Simulation summary

Calculations on NiCl* → Ni* + Cl* bond scission on Si-terminated NiSi2 (111) pre-covered with 15.6 Ni nm⁻² (slab area 1.15 × 10⁻¹⁴ cm² per cell) with rev-vdW-DF2 (remark: the saddle has no imaginary mode on a rigid slab) yield a transition-state Ni–Cl bond length for the bond being broken of 3.48 Å, a q_ads(TS), net Bader charge of -0.47 e and a ΔZPE‡ (forward) of -0.01 eV.